Calculated properties

Ru2PtNi (P4/mmm, No. 123), under uniaxial strain of +2.4% in the [100] direction, other dimensions fixed; DFT (PBEsol); DOS within ~0.2 eV of E_F: 1.689 states/eV per atom; mean Fermi velocity ⟨v_F⟩: 3.003 10⁵ m/s; elastic strain energy: 9.920 meV atom⁻¹; longitudinal stress in uniaxial tension (+) or compression (−): 10.18 GPa
Ta3SiC4 (P-43m, No. 215), +3% [001] uniaxial strain; DFT (PBEsol); mean atomic volume: 13 Å³ per atom
Al2PSb (R3m, No. 160); PET-MAD-S 1.6 (machine-learned potential); E_f: -0.4 eV/atom
ScInAl2As4 (P3m1, No. 156), +1.5% biaxial strain parallel to (0001); hybrid DFT (HSE06); theoretical band-gap energy: 1.5 eV